Formula, Case, Functional, Remark, Isotropic hyperfine parameter a for ²⁷Al [MHz], ²⁷Al anisotropic hyperfine constant b (A∥ = a + 2b) [MHz]
2H-aluminum nitride, "vacancy–Li defect pair (v_N–Li_Al), charge -2, spin 1/2, about Cs symmetry, nucleus: Al with 4 N at 1.86 to 1.91 Å, 5.86 Å from the atom with the most spin, mean of 2 alike", PBEsol on HSE06 geometries, the isotropic part lacks core polarization, 15.1, 1.34